Calculations on B1 hafnium monocarbide (+3% isotropic strain within the (111) plane) with HSE06 hybrid DFT yield a minimum optical phonon frequency ω_min at the Γ point (imaginary modes negative) of 348.7 1/cm. With r2SCAN meta-GGA, we obtain for InGa2BAs4 (Pm) a minimum optical phonon frequency ω_min at the Γ point (imaginary modes negative) of 48.75 1/cm. Calculations on tetragonal perovskite barium plumbate (-2% isotropic strain within the (100) plane) with r2SCAN meta-GGA yield a minimum optical phonon frequency ω_min at the Γ point (imaginary modes negative) of -88.38 1/cm. With GGA-PBEsol, we obtain for cesium calcium iodide (#63) (in the unit cell of CsPbI3) a minimum optical phonon frequency ω_min at the Γ point (imaginary modes negative) of 28.63 1/cm, an average ε∞ of 3.606 and a n∞ (orientational average) of 1.899. Calculations on Pd2CuGa (P4/mmm) with PET-OMat-S (machine-learned potential) yield a minimum optical phonon frequency ω_min at the Γ point (imaginary modes negative) of 107.4 1/cm. Calculations on Ti2MoZr6N3 (#12) (uniaxial ε_[010] = -3%, ε⊥ = 0) with PET-MAD-S 1.6 (machine-learned potential) yield a minimum optical phonon frequency ω_min at the Γ point (imaginary modes negative) of 85.08 1/cm. Calculations on Mn3Ga2Al (#65) (+3% [010]/[001] shear strain) with PET-OMat-S (machine-learned potential) yield a minimum optical phonon frequency ω_min at the Γ point (imaginary modes negative) of 147.7 1/cm. Calculations on TiRhCu (#15) (+4.5% isotropic strain within the (010) plane) with GGA-PBEsol yield a minimum optical phonon frequency ω_min at the Γ point (imaginary modes negative) of 31.09 1/cm. Calculations on ZrNb2Pt (#131) with PET-OMat-S (machine-learned potential) yield a minimum optical phonon frequency ω_min at the Γ point (imaginary modes negative) of 95.37 1/cm. With HSE06 hybrid DFT, we obtain for NaZn2AlTe4 (#121) a minimum optical phonon frequency ω_min at the Γ point (imaginary modes negative) of 43.44 1/cm. With PET-OMAD-S+D3(BJ) (machine-learned potential), we obtain for MgGa2PbN4 (I-42m) a minimum optical phonon frequency ω_min at the Γ point (imaginary modes negative) of 125.6 1/cm. Calculations on Ta2PtTi3 (#166) with PET-OMat-S (machine-learned potential) yield a minimum optical phonon frequency ω_min at the Γ point (imaginary modes negative) of 92.72 1/cm.